ordered ZnS₀.₅Se₀.₅ (P4̄m2, #115), +1.5% biaxial strain in the (001) plane by LDA => energy difference ΔE with respect to the unstrained lattice 2.568 meV/atom, mean biaxial stress (tension positive) 1.348 GPa
ordered In₀.₅Ga₀.₅N (R3m, #160), +1% uniaxial strain along [0001], other dimensions held by PBE+D3 => energy difference ΔE with respect to the unstrained lattice 1.082 meV/atom, uniaxial normal stress (compression negative) 2.984 GPa
AlB₂N₂P (P3m1, #156), -2% biaxial strain in the (0001) plane by LDA => energy difference ΔE with respect to the unstrained lattice 11.40 meV/atom, mean biaxial stress (tension positive) -9.793 GPa
MgO (Fm-3m), +1% biaxial strain in the (110) plane by PBEsol => energy difference ΔE with respect to the unstrained lattice 2.002 meV/atom, mean biaxial stress (tension positive) 3.698 GPa